Simulation summary

| crystal | space group | functional | remark | energy relative to the I4mm phase [meV/atom] |
|---|---|---|---|---|
| rhombohedral BaAu₃Si | R3m, no. 160 | HSE | doubtful: it includes the strain energy of another functional's geometry | -21.61 |